formula & case & functional & remark & isotropic ¹¹⁵In hyperfine coupling [MHz] & principal ¹¹⁵In hyperfine value (smallest in size) [MHz] & principal ¹¹⁵In hyperfine value (middle in size) [MHz] & principal ¹¹⁵In hyperfine value (largest in size) [MHz] \\
\hline
low-density a-InGaZnO₄ (ρ = 5.24 g/cm³) & In atom (neighbours O at 2.11, 2.12, 2.12, 2.22 and 2.24 Å; nearest metal Ga at 3.35 Å; 4.34 Å from the defect) at an O vacancy (charge +1; the missing O was bonded to 1 In, 1 Ga and 2 Zn; nearest metals In at 1.9 Å, Zn at 2.3 Å, Zn at 2.4 Å, Ga at 2.7 Å and Zn at 3.6 Å) & HSE06 on r²SCAN geometries & not checked against measurements; a learned potential made the glass; this method's Ga and In couplings were 30 to 70% too small in two measured radicals; the isotropic part lacks core polarization; this form is never the stable one in HSE06 & 66.4 & 65.8 & 66.0 & 67.4 \\